First-principles data

At the PBEsol on HSE06 geometries level, a Cu$_{Zn}$-V$_{O}$ pair in B4 ZnO (charge 0, spin 1/2, about Cs symmetry, nucleus: Zn with 3 O at 2.00 to 2.01 Å, 2.99 Å from the atom with the most spin) (remark: this charge is never the stable one; not a gapped ground state in this method) shows a ⁶⁷Zn quadrupolar coupling constant C$_{Q}$ of 11.0 MHz and a ∫(ρ↑ − ρ↓) dV over the atom's Voronoi cell of 0.039 electrons.